Calculated properties

According to HSE03, a Bi1 Li2 Nb1 O6(11-20) slab (R-3, no. 148) (7.8 Å thick film) has a VBM depth below vacuum of 7.96 eV. According to PW91, a two-dimensional structure of Al3 Ga1 In4 Se4 Te4 (remark: doubtful) has a VBM depth below vacuum of 5.04 eV. According to HSE06+D4, a Ca1 I1 Sb1 Sr1(110) slab (P4/mmm, no. 123) (6.6 Å thick film) has a VBM depth below vacuum of 4.23 eV. At the PBE+D4 level, a sheet of As4S3Se3 (Cm) (1 layer) shows a VBM depth below vacuum of 5.28 eV. At the WC level, a wurtzite cadmium selenide(10-10) slab (15.2 Å thick film) shows a VBM depth below vacuum of 5.69 eV. In experiments on CdSe (wurtzite, P63mc), the ionisation energy is 6.62 eV (photothreshold). According to PBE, a two-dimensional structure of boron phosphide (BP) has a VBM depth below vacuum of 5.11 eV. According to PBE+D3(BJ), a two-dimensional structure of Br2 Cd1 Cl2 Mg1 (Cm, no. 8) (1 layer thick) has a VBM depth below vacuum of 7.27 eV. According to PBE, a two-dimensional structure of ordered InSe0.5S0.5 (P3m1, no. 156) (3L) (remark: doubtful) has a VBM depth below vacuum of 5.80 eV. According to HSE06, an Al2 N1 P1(11-20) slab (P3m1, no. 156) (6.9 Å thick film) has a VBM depth below vacuum of 5.76 eV. According to PBEsol, the (11-20) surface of Sn2SSe (R-3m) (4.1 Å film) has a VBM depth below vacuum of 4.86 eV. At the PBEsol level, a Ga1 N3 Sc2(10-10) slab (P-3m1, no. 164) (5.5 Å thick film) shows a VBM depth below vacuum of 5.42 eV. At the PBE+D3(BJ) level, a two-dimensional structure of ordered SnS0.5Se1.5 (Cm, no. 8) (3L) (remark: doubtful) shows a VBM depth below vacuum of 5.88 eV. At the PBEsol level, the (110) facet of hawleyite (cadmium sulphide) (8.4 Å thick film) shows a VBM depth below vacuum of 6.06 eV. Experimentally, CdS (phase not stated) has an ionisation energy of 6.7 eV (single crystal, (110) face, 1x1 surface). At the optB88-vdW level, the (110) facet of tiemannite (mercury selenide) (13.1 Å thick film) shows a VBM depth below vacuum of 5.51 eV. In experiments on HgSe (F-43m), the ionisation energy is 5.8 eV (photoelectric threshold). At the HSE03 level, the (110) surface of AlN (F-43m) (9.3 Å film) shows a VBM depth below vacuum of 6.39 eV. When AlN (P63mc) is measured, the ionisation energy is 9.5 eV (air-exposed epitaxial film, unchanged after sputter and anneal, synchrotron ARUPS). According to PBE, an ε-bismuth(III) oxide(001) slab (8.4 Å thick film) has a VBM depth below vacuum of 6.35 eV. At the PBE+D4 level, an Ag1 Al2 Cu1 O4(11-20) slab (P-6m2, no. 187) (5.8 Å thick film) shows a VBM depth below vacuum of 4.79 eV. At the r²SCAN+rVV10 level, a two-dimensional structure of Hf3 S2 Se4 Te2 Zr1 shows a VBM depth below vacuum of 5.32 eV. At the vdW-DF-cx level, the (10-11) surface of TiO2 (P3221) (7.8 Å film) shows a VBM depth below vacuum of 7.96 eV. In the lab, TiO2 (anatase, I41/amd) shows an ionisation energy of 7.3 eV (valence band maximum relative to vacuum). According to SCAN, a sheet of GeBiSbTe4 (remark: doubtful) has a VBM depth below vacuum of 4.73 eV. At the PBEsol level, the (100) surface of BaSeS3 (P21/m) (21.7 Å film) shows a VBM depth below vacuum of 4.75 eV. At the rVV10 level, a sheet of BN (P-6m2) (4 layers) (remark: doubtful) shows a VBM depth below vacuum of 5.90 eV. At the PBE0@PBE level, the (001) surface of CaF2 (Pnma) (3.5 Å film) shows a VBM depth below vacuum of 11.28 eV. In the lab, CaF2 (Fm-3m) shows an ionisation energy of 11.96 eV (printed as work function, Fermi energy plus half the gap). At the PBE level, the (100) surface of beta-AlGaO3 (C2/m) (5.9 Å film) shows a VBM depth below vacuum of 6.83 eV. According to PBEsol, an Al3 As2 Bi1(100) slab (I-4m2, no. 119) (4.2 Å thick film) has a VBM depth below vacuum of 4.63 eV. According to revPBE, a (110) slab of ordered Cd0.5Zn0.5Te (roughly 9 Å in thickness, outermost Te sites occupied by S) has a VBM depth below vacuum of 5.40 eV. At the PBE+D3(BJ) level, the (010) facet of silica (SiO2) (Cc, no. 9) (4.4 Å thick film) shows a VBM depth below vacuum of 8.26 eV. Measurements on SiO2 (amorphous) find an ionisation energy of 9.4 eV. According to PBEsol+D3(BJ), a cubic gallium antimonide(110) slab (8.6 Å thick film) has a VBM depth below vacuum of 4.46 eV. As measured, it has an ionisation energy of 4.76 eV (single crystal, (110) face, photoelectric threshold). At the PBEsol level, the (001) surface of MnWO4 (P2/c) (10.0 Å film) shows a VBM depth below vacuum of 5.33 eV. According to PBEsol, an ordered Ba0.5Sr0.5Cl2(101) slab (P4/mmm, no. 123) (16.3 Å thick film) has a VBM depth below vacuum of 7.12 eV. At the r²SCAN+rVV10 level, a two-dimensional structure of Bi4 Ge1 Sn1 Te8 (C2/m, no. 12) (2L) shows a VBM depth below vacuum of 5.16 eV. According to r2SCAN, a zinc-blende gallium bismuthide(110) slab (13.4 Å thick film) has a VBM depth below vacuum of 4.10 eV.